{"compound": "decomposition of surface-bound CH3CH2CH3 to surface-bound CH3CH2CH2 and hydrogen adatom on Cu(111)", "method": "rev-vdW-DF2", "remark": "not checked against measurements", "reaction energy at infinite separation of the adsorbed species [eV]": 0.94}
{"compound": "decomposition of surface-bound CH2OH to surface-bound CHOH and hydrogen adatom on Ru(10-11)", "method": "optB88-vdW//rev-vdW-DF2", "remark": "not checked against measurements", "reaction energy at infinite separation of the adsorbed species [eV]": -0.29}
{"compound": "amorphous Si3N4 with 4.3 NH2 and 4.3 NH per nm²", "system": "reaction NH2* + AcOH → OAc* + NH3 (AcOH = acetic acid), 1.16 nm² cell", "method": "HSE06-D3(BJ)//r2SCAN+rVV10", "remark": "not checked against measurements; its edge-sharing tetrahedra may be unusually reactive; one patch of a glass that a learned potential made; the slab has a lower form", "E(adsorbed products) − E(separated reactants) [eV]": -0.92, "ΔE_rxn (separated reactants → separated products) [eV]": -0.63, "ΔE_des (gaseous product) [eV]": 0.29}
{"compound": "Si0.25Ge0.75(001)-(2×1):H, with the reaction site excluded from the H coverage", "system": "reaction Cl* + H* → HCl(g) (recombinative desorption) at the two atoms of one dimer (Si-Cl and Si-H), in-plane supercell area 2.51 nm²", "method": "rev-vdW-DF2//r2SCAN+rVV10", "remark": "not checked against measurements; one random arrangement of the alloy", "ΔE to the non-interacting products (reaction energy) [eV]": 2.70, "energy of reaction to the adsorbed products (desorption not included) [eV]": 2.44, "desorption energy of the volatile product [eV]": 0.26}
{"compound": "a-SiO2 slab with 4.1 surface OH per nm²", "system": "reaction Mo(CO)6 → Mo(CO)5* + CO at a full inhibitor layer of butyltrihydroxysilane (bound by Si(nBu)(OH)3 + H* → SiC4H11O2* + H2O; 2.8 per nm²), less one molecule per cell,, in-plane cell area 1.45 nm²", "method": "optB88-vdW//r2SCAN+rVV10", "remark": "not checked against measurements; one patch of a glass that a learned potential made; the separated products may be too high; the slab has a lower form", "ΔE_rxn (separated reactants → separated products) [eV]": 0.29}
{"compound": "surface decomposition of SiBr3Cl* to SiBr3* + Cl* on the Si termination of tetragonal-phase WSi2(112)", "method": "rev-vdW-DF2", "remark": "not checked against measurements", "reaction energy at infinite separation of the adsorbed species [eV]": -1.60}
{"compound": "bare Mo(110)", "system": "reaction MoCl5 → MoCl4* + Cl* at a full inhibitor layer of 1-octanethiol (bound by OctSH → C8H17S* + ½ H2; 5.9 per nm²), less one molecule per cell,, 1.54 nm² cell", "method": "optB88-vdW//r2SCAN+rVV10", "remark": "not checked against measurements; its electronic state is in doubt; the inhibitors move aside, over an unknown barrier; the reference layer relaxed to a lower form", "E(adsorbed products) − E(separated reactants) [eV]": -2.85}
{"compound": "surface reaction Al(CH2CHCH2)I2_ads → AlI2_ads + CH2CHCH2_ads at the Al/Co-terminated (110) surface of CoAl", "method": "optB88-vdW//rev-vdW-DF2", "remark": "this method puts whole depositions too far uphill; an adsorbate has partly split; close to its periodic image, so may depend on the cell's size; a bond is so stretched that an adsorbate may be little more than its pieces", "reaction energy at infinite separation of the adsorbed species [eV]": -0.55}
{"compound": "hydroxylated m-ZrO2(-111) with 4.5 × 10¹⁴ bridging OH/cm²", "system": "reaction O-H* + Si(nPr)(OMe)3 → O-Si(nPr)(OMe)2* + MeOH (Si(nPr)(OMe)3 = trimethoxy(propyl)silane), in-plane cell area 1.33 nm²", "method": "ωB97M-V//r2SCAN+rVV10", "remark": "not checked against measurements", "E(adsorbed products) − E(separated reactants) [eV]": -2.06, "ΔE_rxn (separated reactants → separated products) [eV]": -1.19, "ΔE_des (gaseous product) [eV]": 0.87}
{"compound": "O* + NH2* → OH* + NH* on Si-terminated NbSi2(10-12)", "method": "RPBE//rev-vdW-DF2", "remark": "not checked against measurements; the surface itself rearranges", "reaction energy at infinite separation of the adsorbed species [eV]": 0.45}
{"compound": "cleavage of adsorbed C2H6 into adsorbed C2H5 and one H adatom on the Si-terminated (021) face of TiSi2 in the C49 structure (lattice constants ordered a < c < b)", "method": "RPBE//rev-vdW-DF2", "remark": "not checked against measurements", "reaction energy at infinite separation of the adsorbed species [eV]": -0.08}
{"compound": "dissociation of Al(CH3CH(CH2)CH3)F2* into AlF2* and CH3CH(CH2)CH3* on Al-terminated γ-TiAl(110)", "method": "optB88-vdW//rev-vdW-DF2", "remark": "this method puts whole depositions too far uphill", "reaction energy at infinite separation of the adsorbed species [eV]": 0.60}
{"compound": "reaction Co(Me-amd)2* → Co(CH3NC(CH2)NCH3)(Me-amd)* + H* on Si-terminated CoSi2(111)", "system": "Me-amd: N,N'-dimethylacetamidinate", "method": "optB88-vdW//rev-vdW-DF2", "remark": "this method puts whole depositions too far uphill", "reaction energy at infinite separation of the adsorbed species [eV]": -0.22}
{"compound": "Si(100)-(2×1), with one H on each dimer atom", "system": "etch step H(g) → H (on the site's own Si), with the surface's Ge-Si (the named bond) parted (the first reaction of H• near the Si-Ge back bond of (*Ge)(*Si)(*SiH)SiH; Ge in place of one of the site's Si neighbours), 1.18 nm² cell", "method": "HSE06-D3(BJ)//r2SCAN+rVV10 with a CCSD(T) cluster correction", "remark": "not checked against measurements", "energy change from the separated reactants to the product [eV]": -1.04}
{"compound": "elementary step Ni(cyclo[CCHCHCHCH])* → Ni* + cyclo[CCHCHCHCH]* over NiAl(110) with mixed Al/Ni termination", "method": "rev-vdW-DF2", "remark": "this method puts whole depositions too far uphill", "reaction energy at infinite separation of the adsorbed species [eV]": 0.65}
{"compound": "AlN(0001), with NH2 on three in four of the top Al atoms and NH3 on the rest", "system": "reaction N-H* + MoO2(acac)2 → N-MoO(OH)(acac)2* (MoO2(acac)2 = bis(acetylacetonato)dioxomolybdenum), 1.00 nm² cell", "method": "ωB97M-V//r2SCAN+rVV10", "remark": "not checked against measurements; other bonds change too; the polar slab has an unscreened field", "annealed-surface reaction energy, separated reactants to adsorbed products [eV]": -0.72}